{"compound": "Rb4CuPBr3", "space_group": "P-6m2", "method": "GGA-PBE", "density of states within about 0.2 eV of the Fermi level [states/eV per atom]": 0.226, "largest spin moment on one atom [μB]": 0.026}
{"compound": "ordered Rb₀.₅Li₀.₅Ta₀.₅Nb₀.₅O₃", "space_group": "R3m", "method": "SevenNet-l3i5+D3(BJ) (machine-learned potential)", "volume [Å³ per atom]": 13.2}
{"compound": "Hg₂SbCl", "space_group": "R3m", "method": "revPBE+D3(BJ)", "volume [Å³ per atom]": 33.5}
{"compound": "ordered TiPtGe₀.₅Si₀.₅", "space_group": "Pmn2₁", "method": "rSCAN", "computed band gap [eV]": 0.00}
{"compound": "Pd", "system": "at 6 GPa", "measured": "Pd (Fm-3m) at ambient pressure: band gap = 0 eV (a metal, no gap)", "method": "DFT-LDA", "computed band gap [eV]": 0.00}
{"compound": "TlIn₃N₄", "space_group": "P3m1", "method": "SevenNet-0 (machine-learned potential)", "elastic constant C44 [GPa]": 37.27}
{"compound": "ThOs₂Si₂", "space_group": "I4/mmm", "system": "-1.5% uniaxial strain along [001]", "method": "GGA-PBEsol", "remark": "without LO-TO splitting", "highest zone-center phonon [cm⁻¹]": 422}
{"compound": "ordered LiTa₀.₅Nb₀.₅O₃", "space_group": "C2/m", "method": "vdW-DF", "hole mass (harmonic mean over directions) [m_e]": 1.676}
{"compound": "Mg3CdO4", "space_group": "Pm-3m", "system": "+1% biaxial strain in the (110) plane", "method": "GGA-PBEsol", "energy relative to the unstrained cell [meV/atom]": 1.856, "mean in-plane stress, positive in tension [GPa]": 3.028}
{"compound": "YGe₂SbTe₅", "space_group": "P3m1", "method": "rev-vdW-DF2", "lattice constant a [Å]": 4.276, "lattice constant c [Å]": 17.21, "density [g/cm³]": 6.057, "mean distance to the nearest neighbour [Å]": 2.980, "shortest distance from Te to its first shell of neighbours [Å]": 2.926, "longest distance from Te to its first shell of neighbours [Å]": 3.267}
{"compound": "Ge₆SSe₃Te₂", "space_group": "C2/m", "system": "at 4.5 GPa", "method": "r2SCAN meta-GGA", "change in volume [%]": -6.982}
{"compound": "Pb₆SSe₂Te₃", "space_group": "C2/m", "method": "PET-OMAD-S (machine-learned potential)", "remark": "without LO-TO splitting", "highest zone-center phonon [cm⁻¹]": 151}
{"compound": "Ba3ZrTi2O9", "space_group": "P4mm", "system": "-1% biaxial strain in the (001) plane", "method": "GGA-PBEsol", "strain normal to the (001) plane [%]": 1.272}
{"compound": "TaSi₂", "space_group": "P6₄22", "system": "on the lattice of CrSi2", "method": "GGA-PBE", "computed band gap [eV]": 0.00}
{"compound": "LiNiAl₂", "space_group": "Fm-3m", "method": "PET-OMat-S (machine-learned potential)", "volume [Å³ per atom]": 12.7}
{"compound": "beta-Sn", "system": "+0.5% biaxial strain in the (110) plane", "measured": "unstrained Sn (white tin (tetragonal), I41/amd): a = 5.82, c = 3.16 Å; unstrained Sn (white, tetragonal, I41/amd): density = 7.31 g/cm³ (298 K)", "method": "GGA-PBEsol", "lattice constant a [Å]": 5.829, "lattice constant c [Å]": 3.183, "density [g/cm³]": 7.292, "mean distance to the nearest neighbour [Å]": 3.021, "shortest distance from Sn to its first shell of neighbours [Å]": 3.021, "longest distance from Sn to its first shell of neighbours [Å]": 3.183}
{"compound": "cubic perovskite TlCaF₃", "system": "on the lattice of CsCaF3", "method": "r2SCAN meta-GGA", "remark": "without LO-TO splitting", "highest zone-center phonon [cm⁻¹]": 391}
{"compound": "Sr₂HfRuO₆", "space_group": "P4/mbm", "system": "+2% biaxial strain in the (001) plane", "method": "DFT-LDA", "volume [Å³ per atom]": 12.6}
{"compound": "ordered Zr₀.₂₅Ti₀.₇₅Si", "space_group": "Pm", "system": "+1% biaxial strain in the (001) plane", "method": "rSCAN", "computed band gap [eV]": 0.00}
{"compound": "Hf4CrN5", "space_group": "I4/m", "system": "-2% biaxial strain in the (001) plane", "method": "GGA-PBE", "computed band gap [eV]": 0.00}
{"compound": "V₆AlP", "space_group": "Pm-3", "method": "SevenNet-l3i5 (machine-learned potential)", "shear modulus (Hill average) [GPa]": 48.71, "Young's modulus (Hill average) [GPa]": 133.9, "elastic constant C11 [GPa]": 229.4, "elastic constant C12 [GPa]": 151.6, "elastic constant C44 [GPa]": 56.63, "Poisson's ratio (Hill average)": 0.374}
{"compound": "CoNi₃Al₄", "space_group": "P4/mmm", "system": "-1.5% biaxial strain in the (001) plane", "method": "EAM (force field)", "energy relative to the unstrained cell [meV/atom]": -0.651, "mean in-plane stress, positive in tension [GPa]": 1.768}
{"compound": "LaYO₃", "space_group": "P3m1", "system": "-0.5% biaxial strain in the (10-10) plane", "method": "GGA-PBE", "computed band gap [eV]": 4.04}
{"compound": "Ti₃C₂Ge", "space_group": "P6₃/mmc", "system": "+1.5% biaxial strain in the (0001) plane", "method": "GGA-PBE", "density of states within about 0.4 eV of the Fermi level [states/eV per atom]": 0.311}